DFT results

| compound | space group | system | functional | remark | result |
|---|---|---|---|---|---|
| alpha-Al2O3 | R-3c | C on Al's site next to Hf on Al's site, in its lowest form at each charge | r²SCAN | not checked against measurements | minimum eigenvalue of the elastic dipole tensor P(q = +2), electron chemical potential at the VBM (positive for a defect that expands the host) 13.0 eV; P_2 (principal elastic dipole components ordered P_1 ≤ P_2 ≤ P_3, positive = expansive), q = +2, E_F = E_VBM 13.0 eV; largest principal value of the elastic dipole tensor in charge state +2 with the Fermi level at the VBM (positive for lattice expansion) 35.4 eV |
| hexagonal gallium nitride | - | sulfur dopant on a nitrogen site neighboring a vacant gallium site (S_N–Va_Ga), minimum-energy configuration at every charge state | r²SCAN | not checked against measurements | algebraically smallest eigenvalue of P_ij, the elastic dipole tensor, in the 0 charge state (positive if the crystal expands) 7.6 eV; intermediate principal elastic dipole component, charge 0 (sign convention: positive = expansive) 11.6 eV; maximum eigenvalue of the elastic dipole tensor P_ij for q = 0 (positive = expansive) 13.7 eV |
| 4H-silicon carbide | - | beryllium dopant on a silicon site neighboring interstitial fluorine (Be_Si–F_i), minimum-energy configuration at every charge state | r²SCAN | not checked against measurements | algebraically smallest eigenvalue of P_ij, the elastic dipole tensor, in the 0 charge state (positive if the crystal expands) 5.0 eV; intermediate principal elastic dipole component, charge 0 (sign convention: positive = expansive) 10.4 eV; maximum eigenvalue of the elastic dipole tensor P_ij for q = 0 (positive = expansive) 22.5 eV |
| baddeleyite-type hafnium oxide | - | calcium dopant on a hafnium site neighboring interstitial lithium (Ca_Hf–Li_i), minimum-energy configuration at every charge state | DD-r²SCAN | not checked against measurements | minimum eigenvalue of the elastic dipole tensor P(q = -1), electron chemical potential at the VBM (positive for a defect that expands the host) 6.6 eV; P_2 (principal elastic dipole components ordered P_1 ≤ P_2 ≤ P_3, positive = expansive), q = -1, E_F = E_VBM 9.7 eV; largest principal value of the elastic dipole tensor in charge state -1 with the Fermi level at the VBM (positive for lattice expansion) 18.4 eV |
| sphalerite (zinc sulfide) | - | aluminum dopant on a zinc site neighboring a vacant sulfur site (Al_Zn–Va_S), minimum-energy configuration at every charge state | DD-r²SCAN | the pair may not be bound; not checked against measurements | minimum eigenvalue of the elastic dipole tensor P(q = +1), electron chemical potential at the VBM (positive for a defect that expands the host) -8.1 eV; P_2 (principal elastic dipole components ordered P_1 ≤ P_2 ≤ P_3, positive = expansive), q = +1, E_F = E_VBM -1.2 eV; largest principal value of the elastic dipole tensor in charge state +1 with the Fermi level at the VBM (positive for lattice expansion) -0.8 eV |
| cubic Y2O3 | Ia-3 | Al on Y's site next to F on O's site, in its lowest form at each charge | HSE | not checked against measurements | minimum eigenvalue of the elastic dipole tensor P(q = +1), electron chemical potential at the VBM (positive for a defect that expands the host) -13.2 eV; P_2 (principal elastic dipole components ordered P_1 ≤ P_2 ≤ P_3, positive = expansive), q = +1, E_F = E_VBM -12.8 eV; largest principal value of the elastic dipole tensor in charge state +1 with the Fermi level at the VBM (positive for lattice expansion) -9.5 eV |
| sinoite (disilicon dinitride oxide) | - | aluminum dopant on a silicon site neighboring a vacant nitrogen site (Al_Si–Va_N), minimum-energy configuration at every charge state | r²SCAN | the supercell may bias an open shell's anisotropy; not checked against measurements | minimum eigenvalue of the elastic dipole tensor P(q = -1), electron chemical potential at the VBM (positive for a defect that expands the host) -4.8 eV; P_2 (principal elastic dipole components ordered P_1 ≤ P_2 ≤ P_3, positive = expansive), q = -1, E_F = E_VBM 7.1 eV; largest principal value of the elastic dipole tensor in charge state -1 with the Fermi level at the VBM (positive for lattice expansion) 14.6 eV |
| diamond cubic silicon | Fd-3m | substitutional bismuth atom neighboring the vacancy (Bi_Si–Va_Si), minimum-energy configuration at every charge state | DD-r²SCAN | the spin is unsure | algebraically smallest eigenvalue of P_ij, the elastic dipole tensor, in the 0 charge state (positive if the crystal expands) -1.2 eV; intermediate principal elastic dipole component, charge 0 (sign convention: positive = expansive) 2.1 eV; maximum eigenvalue of the elastic dipole tensor P_ij for q = 0 (positive = expansive) 3.9 eV |
| HfZrO4 | Pc | Sc on Hf's site next to Y on Hf's site, an ordered alloy, in its lowest form at each charge | HSE | the pair may not be bound; not checked against measurements | minimum eigenvalue of the elastic dipole tensor P(q = -2), electron chemical potential at the VBM (positive for a defect that expands the host) 5.7 eV; P_2 (principal elastic dipole components ordered P_1 ≤ P_2 ≤ P_3, positive = expansive), q = -2, E_F = E_VBM 12.8 eV; largest principal value of the elastic dipole tensor in charge state -2 with the Fermi level at the VBM (positive for lattice expansion) 16.4 eV |
| zircon (ZrSiO4) | - | chlorine dopant on an oxygen site neighboring a vacant oxygen site (Cl_O–Va_O), in the lowest-lying minimum on its diffusion path | DD-r²SCAN | not checked against measurements | minimum eigenvalue of the elastic dipole tensor P(q = +1), electron chemical potential at the VBM (positive for a defect that expands the host) -2.4 eV; P_2 (principal elastic dipole components ordered P_1 ≤ P_2 ≤ P_3, positive = expansive), q = +1, E_F = E_VBM 5.3 eV; largest principal value of the elastic dipole tensor in charge state +1 with the Fermi level at the VBM (positive for lattice expansion) 23.4 eV |
| zincblende indium phosphide | - | interstitial nitrogen (N_i), in the lowest-lying minimum on its diffusion path | HSE | a rival form or path lies close; the same calculation in r2SCAN missed its lab check | minimum eigenvalue of the elastic dipole tensor P(q = +1), electron chemical potential at the VBM (positive for a defect that expands the host) 1.9 eV; P_2 (principal elastic dipole components ordered P_1 ≤ P_2 ≤ P_3, positive = expansive), q = +1, E_F = E_VBM 8.3 eV; largest principal value of the elastic dipole tensor in charge state +1 with the Fermi level at the VBM (positive for lattice expansion) 10.1 eV |
| cubic Sc2O3 | Ia-3 | interstitial Pt, in the lowest form on its migration path | r²SCAN | a rival form or path lies close; not checked against measurements | minimum eigenvalue of the elastic dipole tensor P(q = +2), electron chemical potential at the VBM (positive for a defect that expands the host) 7.2 eV; P_2 (principal elastic dipole components ordered P_1 ≤ P_2 ≤ P_3, positive = expansive), q = +2, E_F = E_VBM 12.4 eV; largest principal value of the elastic dipole tensor in charge state +2 with the Fermi level at the VBM (positive for lattice expansion) 30.5 eV |